Simulation summary

At the PBE0 level, ZrSi<sub>5</sub>N<sub>8</sub> [F-43m] shows an isotropic aggregate V<sub>S</sub> of 5.711 km/s and an elastic Debye temperature θ<sub>D</sub> of 908.0 K.
According to PBEsol, ordered Ga<sub>0.4</sub>Al<sub>0.2</sub>In<sub>0.4</sub>N [R3m] has an isotropic aggregate V<sub>S</sub> of 3.521 km/s and an elastic Debye temperature θ<sub>D</sub> of 500.7 K.
At the HISS level, RhTeS<sub>2</sub> [C2/m] shows an isotropic aggregate V<sub>S</sub> of 1.607 km/s and an elastic Debye temperature θ<sub>D</sub> of 198.0 K.
At the PET-OMAD-S (machine-learned potential) level, PdPt3S4 [Fmmm] shows an isotropic aggregate V<sub>S</sub> of 1.686 km/s and an elastic Debye temperature θ<sub>D</sub> of 215.6 K.
At the HSE06 level, Ca<sub>8</sub>CoPt [Fm-3m] shows an isotropic aggregate V<sub>S</sub> of 2.420 km/s and an elastic Debye temperature θ<sub>D</sub> of 244.1 K.
According to r²SCAN, InGaSe2 [P-1] has an isotropic aggregate V<sub>S</sub> of 1.473 km/s and an elastic Debye temperature θ<sub>D</sub> of 160.4 K.
At the r²SCAN level, Y2SSe2 [Immm] shows an isotropic aggregate V<sub>S</sub> of 2.522 km/s and an elastic Debye temperature θ<sub>D</sub> of 275.3 K.
According to PBEsol, ordered MgS<sub>0.25</sub>Te<sub>0.75</sub> [Amm2] has an isotropic aggregate V<sub>S</sub> of 1.925 km/s and an elastic Debye temperature θ<sub>D</sub> of 206.7 K.
According to MACE-MPA-0 (machine-learned potential), Sc<sub>4</sub>PdPt<sub>3</sub>Zn<sub>2</sub> [Cm] has an isotropic aggregate V<sub>S</sub> of 1.847 km/s and an elastic Debye temperature θ<sub>D</sub> of 234.9 K.
According to r²SCAN, PbZn<sub>4</sub>Te<sub>2</sub>Se<sub>3</sub> [Cm] has an isotropic aggregate V<sub>S</sub> of 1.620 km/s and an elastic Debye temperature θ<sub>D</sub> of 179.8 K.
At the MACE-MPA-0+D3(BJ) (machine-learned potential) level, BeCd<sub>3</sub>Te<sub>2</sub>Se<sub>2</sub> [Cmm2] shows an isotropic aggregate V<sub>S</sub> of 1.656 km/s and an elastic Debye temperature θ<sub>D</sub> of 182.7 K.
Measurements on ZrO2 (phase not stated) find a transverse speed of sound of 3660 m/s, or 3.66 km/s (ceramic, sample density 5.70 g/cm3). At the PBEsol level, baddeleyite (zirconia) shows an isotropic aggregate V<sub>S</sub> of 3.934 km/s and an elastic Debye temperature θ<sub>D</sub> of 576.0 K.
At the PBEsol level, ordered KTa<sub>0.5</sub>Nb<sub>2.5</sub>O<sub>8</sub> [P1] (remark: doubtful: the cell isn't fully relaxed) shows an isotropic aggregate V<sub>S</sub> of 3.017 km/s and an elastic Debye temperature θ<sub>D</sub> of 424.9 K.
At the PBEsol level, WMoIrNi [Pmmm] shows an isotropic aggregate V<sub>S</sub> of 3.055 km/s and an elastic Debye temperature θ<sub>D</sub> of 423.5 K.
According to PBEsol, ordered MgAgGaSe<sub>0.5</sub>S<sub>2.5</sub> [P1] has an isotropic aggregate V<sub>S</sub> of 2.106 km/s and an elastic Debye temperature θ<sub>D</sub> of 251.9 K.
According to PBEsol, Zr<sub>4</sub>FePd [P4/mmm] has an isotropic aggregate V<sub>S</sub> of 2.261 km/s and an elastic Debye temperature θ<sub>D</sub> of 286.9 K.